First-principles data

With DFT-LDA, we obtain for Ti3NiTe6 in R-3 an atomic volume of 22.6 A^3/atom. With GGA-PBEsol, we obtain for GeHf5N8 in F-43m (remark: doubtful) an average ε∞ of 9.597 and a directionally averaged long-wavelength refractive index of 3.098. With rev-vdW-DF2, we obtain for HfTe2I2 in P-1 a hole eff. mass (directional harmonic avg.) of 0.724 mₑ. With HSE, we obtain for CsK2MnSe4 in I-42m a theoretical band gap of 1.11 eV. Calculations on TiWNi2Al4 in Pmm2 with r2SCAN-L yield a N(E) within ~0.2 eV of EF of 0.626 states/eV per atom. With r²SCAN, we obtain for FeNi5Al2 in I4/mmm a theoretical band gap of 0.00 eV. With DD-r2SCANH, we obtain for C8H28F6N2O4V2 in P-1 a magnetic moment of 0.04 μB/atom. Calculations on Mg3Ag2P2Se in P4/mmm with GGA-PBEsol yield a N(E) within ~0.2 eV of EF of 0.384 states/eV per atom.